{"compound": "GeSi₅N₈", "space_group": "F4̄3m", "method": "PBEsol+D3", "calculated smallest direct gap [eV]": 3.456}
{"compound": "Ti5NbN6", "space_group": "P-3m1", "method": "HISS", "V/N [Å³ per atom]": 9}
{"compound": "Ge₅Si₃", "space_group": "R3m", "system": "+1.2% uniaxial strain parallel to [112̄0]", "method": "PBEsol", "frequency of the lowest Γ-point optical mode (negative values denote imaginary frequencies) [cm^-1]": 56.44}
{"compound": "Ti₃Mo₃PdAl", "space_group": "R3", "method": "r2SCAN", "calculated bandgap energy [eV]": 0.0}